Simulation summary

Task: estimate the SOGGA result for the europium manganese arsenide EuMn2As2 [P-3m1] (remark: not the ground state).
Answer: density of electronic states g(E) within roughly 0.2 eV on either side of the Fermi level 0.969 states/eV per atom, spin polarization around the Fermi energy 39.62 % and maximum spin magnetic moment on a single atom 6.416 μ_B

Q: What does TM give for SiSn [Amm2]?
A: The density of electronic states g(E) within roughly 0.2 eV on either side of the Fermi level is 0.106 states/eV per atom.

Task: estimate the r2SCAN meta-GGA result for tetragonal GaAg<sub>3</sub>Ba [I4mm].
Answer: density of electronic states g(E) within roughly 0.2 eV on either side of the Fermi level 0.470 states/eV per atom, intraband plasma frequency ω<sub>p</sub> (isotropic average) 3.386 eV, ω<sub>p</sub> (basal plane) 3.495 eV, c-axis Drude plasma frequency 3.157 eV, direction-averaged ρλ 24.89 10⁻¹⁶ Ω m² and in-plane ρλ product 23.10 10⁻¹⁶ Ω m²

Task: estimate the HSE06 hybrid DFT result for hexagonal PdMoGe [P-62m].
Answer: density of electronic states g(E) within roughly 0.2 eV on either side of the Fermi level 0.503 states/eV per atom

Task: estimate the rSCAN result for CaNiLiGa [R3m].
Answer: density of electronic states g(E) within roughly 0.2 eV on either side of the Fermi level 0.593 states/eV per atom

Q: What does r2SCAN meta-GGA give for orthorhombic Ti<sub>2</sub>HfN<sub>2</sub> [Immm] (at a pressure of 7.5 GPa)?
A: The density of electronic states g(E) within roughly 0.2 eV on either side of the Fermi level is 0.387 states/eV per atom.

Task: estimate the r2SCAN meta-GGA result for tetragonal InAlLa<sub>2</sub>Sr<sub>4</sub>O<sub>2</sub> [I4/mmm].
Answer: density of electronic states g(E) within roughly 0.2 eV on either side of the Fermi level 0.200 states/eV per atom

Task: estimate the vdW-DF-C09 result for NaO3 [P21] (+1% uniaxial strain along [001]).
Answer: density of electronic states g(E) within roughly 0.2 eV on either side of the Fermi level 1.121 states/eV per atom, strain energy -0.062 meV atom⁻¹ and uniaxial stress σ (positive in tension) 0.124 GPa

Q: What does r2SCAN meta-GGA give for orthorhombic PtCoW [Imm2] ([010] axis strained uniaxially by +2%)?
A: The density of electronic states g(E) within roughly 0.2 eV on either side of the Fermi level is 0.722 states/eV per atom, the average band velocity magnitude at E<sub>F</sub> is 4.373 10⁵ m/s, the strain energy is 3.505 meV atom⁻¹ and the uniaxial stress σ (positive in tension) is 4.190 GPa.

Task: estimate the rev-vdW-DF2 result for orthorhombic HfTa<sub>2</sub>C<sub>3</sub> [Immm].
Answer: density of electronic states g(E) within roughly 0.2 eV on either side of the Fermi level 0.280 states/eV per atom

Q: What does r2SCAN meta-GGA give for rhombohedral Mo<sub>2</sub>Si<sub>3</sub>C<sub>5</sub> [R3m]?
A: The density of electronic states g(E) within roughly 0.2 eV on either side of the Fermi level is 0.364 states/eV per atom.

Task: estimate the TM result for Ni2InSb [P-6m2].
Answer: density of electronic states g(E) within roughly 0.2 eV on either side of the Fermi level 0.533 states/eV per atom and average band velocity magnitude at E<sub>F</sub> 6.386 10⁵ m/s

Q: What does AM05 give for trigonal Ga<sub>2</sub>SrSi<sub>2</sub> [P-3m1]?
A: The density of electronic states g(E) within roughly 0.2 eV on either side of the Fermi level is 0.203 states/eV per atom.

Q: What does WC give for MgY2ScC [P4/mmm]?
A: The density of electronic states g(E) within roughly 0.2 eV on either side of the Fermi level is 1.030 states/eV per atom.

Q: What does r²SCAN+rVV10 give for orthorhombic Pt<sub>5</sub>Mo [Cmmm] (keeping the FePt<sub>5</sub> lattice)?
A: The density of electronic states g(E) within roughly 0.2 eV on either side of the Fermi level is 1.005 states/eV per atom.

Task: estimate the rSCAN result for hexagonal Ti<sub>3</sub>Zr<sub>3</sub>SiAs<sub>2</sub> [P-62m].
Answer: density of electronic states g(E) within roughly 0.2 eV on either side of the Fermi level 0.376 states/eV per atom

Task: estimate the r2SCAN meta-GGA result for orthorhombic ordered Sn<sub>0.125</sub>Ge<sub>0.875</sub> [Pmm2].
Answer: density of electronic states g(E) within roughly 0.2 eV on either side of the Fermi level 0.016 states/eV per atom

Task: estimate the SCAN+rVV10 result for tetragonal SnTiZr<sub>2</sub> [P4/mmm].
Answer: density of electronic states g(E) within roughly 0.2 eV on either side of the Fermi level 1.121 states/eV per atom and average band velocity magnitude at E<sub>F</sub> 2.716 10⁵ m/s

Q: What does DFT (PBEsol) give for HfAgNiCu [Pmmm]?
A: The density of electronic states g(E) within roughly 0.2 eV on either side of the Fermi level is 0.604 states/eV per atom, the average band velocity magnitude at E<sub>F</sub> is 4.486 10⁵ m/s, the polycrystalline shear modulus in the Voigt-Reuss-Hill approximation is 43.28 GPa, the E<sub>VRH</sub> is 118.5 GPa, the ν<sub>H</sub> is 0.369 and the longitudinal wave speed c<sub>L</sub> in a polycrystal is 4.249 km/s.

Q: What does HSE06 hybrid DFT give for rhombohedral titanium mononitride (TiN) [R3m]?
A: The density of electronic states g(E) within roughly 0.2 eV on either side of the Fermi level is 0.105 states/eV per atom.

Task: estimate the WC result for tetragonal W<sub>3</sub>Ge [P4/mmm] (keeping the V<sub>3</sub>Ge lattice).
Answer: density of electronic states g(E) within roughly 0.2 eV on either side of the Fermi level 0.660 states/eV per atom and average band velocity magnitude at E<sub>F</sub> 5.384 10⁵ m/s

Task: estimate the BEEF-vdW result for trigonal TaHf<sub>2</sub>Se<sub>4</sub>Te<sub>2</sub> [P3m1].
Answer: density of electronic states g(E) within roughly 0.2 eV on either side of the Fermi level 0.390 states/eV per atom

Q: What does HSE06 hybrid DFT give for ScAg2Zn [Fm-3m]?
A: The density of electronic states g(E) within roughly 0.2 eV on either side of the Fermi level is 0.506 states/eV per atom, the average band velocity magnitude at E<sub>F</sub> is 6.405 10⁵ m/s, the polycrystalline shear modulus in the Voigt-Reuss-Hill approximation is 23.95 GPa, the E<sub>VRH</sub> is 65.93 GPa, the elastic constant C<sub>11</sub> is 101.3 GPa and the elastic constant C<sub>12</sub> is 82.38 GPa.

Task: estimate the HSE06 hybrid DFT result for Sn2Ge4SiC [Fmm2] (+2.4% uniaxial strain along [001]).
Answer: density of electronic states g(E) within roughly 0.2 eV on either side of the Fermi level 0.011 states/eV per atom, strain energy 4.186 meV atom⁻¹ and uniaxial stress σ (positive in tension) 2.579 GPa